Formula; Space group; Method; Result
Mo3N4; Pmma, orthorhombic; r2SCAN; "calculated density 7.48 g/cm^3; atomisation energy per atom 5.66 eV atom⁻¹; total density of states (TDOS) at E_F 0.051 per eV per atom"
Co2Hf2NbN5; C2/m, monoclinic; r2SCAN; "calculated density 9.91 g/cm^3; formation energy ΔE_cp relative to the most competing phases 86 meV/atom; atomisation energy per atom 6.33 eV atom⁻¹; total density of states (TDOS) at E_F 0.09 per eV per atom"
RbAgFeF6; I-4m2, tetragonal; r2SCAN+U; "calculated density 4.15 g/cm^3; formation energy ΔE_cp relative to the most competing phases 29 meV/atom"
ZnCo3S4; Pmn2_1, orthorhombic; r2SCAN; "calculated density 4.16 g/cm^3; formation energy ΔE_cp relative to the most competing phases 30 meV/atom; atomisation energy per atom 4.03 eV atom⁻¹"
Ni2SiTe4; R-3m, rhombohedral; r2SCAN+rVV10; "calculated density 7.09 g/cm^3; formation energy ΔE_cp relative to the most competing phases 27 meV/atom; atomisation energy per atom 3.74 eV atom⁻¹; total density of states (TDOS) at E_F 0.42 per eV per atom"
Hg2OS; P1, triclinic; r2SCAN+rVV10; "calculated density 8.66 g/cm^3; formation energy ΔE_cp relative to the most competing phases 41 meV/atom; atomisation energy per atom 2.37 eV atom⁻¹"
LaLuTe3; Pnma, orthorhombic; r2SCAN+rVV10; "calculated density 7.41 g/cm^3; formation energy ΔE_cp relative to the most competing phases 31 meV/atom; atomisation energy per atom 4.96 eV atom⁻¹"
MnFeSe2I; I4_1/amd, tetragonal; r2SCAN+rVV10; "calculated density 5.57 g/cm^3; formation energy ΔE_cp relative to the most competing phases 73 meV/atom; atomisation energy per atom 3.60 eV atom⁻¹; total density of states (TDOS) at E_F 0.38 per eV per atom"
Cr3ReO8; P-3m1, trigonal; r2SCAN; "calculated density 6.49 g/cm^3; formation energy ΔE_cp relative to the most competing phases 89 meV/atom; atomisation energy per atom 5.46 eV atom⁻¹"
In5Si2; Cmcm, orthorhombic; r2SCAN; "calculated density 6.04 g/cm^3; atomisation energy per atom 3.01 eV atom⁻¹; total density of states (TDOS) at E_F 0.34 per eV per atom"
FeAlSb; P3m1, trigonal; r2SCAN+rVV10; "calculated density 5.45 g/cm^3; formation energy ΔE_cp relative to the most competing phases 58 meV/atom; atomisation energy per atom 3.95 eV atom⁻¹; total density of states (TDOS) at E_F 0.25 per eV per atom"
ZrSiSe4; P2_1/c, monoclinic; r2SCAN+rVV10; "calculated density 4.62 g/cm^3; formation energy ΔE_cp relative to the most competing phases 6 meV/atom; atomisation energy per atom 4.63 eV atom⁻¹"
NbAsO3; P-1; r2SCAN+rVV10; "calculated density 4.66 g/cm^3; formation energy ΔE_cp relative to the most competing phases 46 meV/atom; atomisation energy per atom 5.90 eV atom⁻¹"
Mn2Ir3O8; P4_332, cubic; r2SCAN+U; "calculated density 8.44 g/cm^3; total density of states (TDOS) at E_F 0.279 per eV per atom"
Ni9N; I4/mmm, tetragonal; r2SCAN; "calculated density 8.78 g/cm^3; formation energy ΔE_cp relative to the most competing phases 119 meV/atom; atomisation energy per atom 4.55 eV atom⁻¹; total density of states (TDOS) at E_F 0.97 per eV per atom"
K2Na2VMo3O12; Cc; r2SCAN; "calculated density 3.65 g/cm^3; formation energy ΔE_cp relative to the most competing phases 25 meV/atom; atomisation energy per atom 5.25 eV atom⁻¹"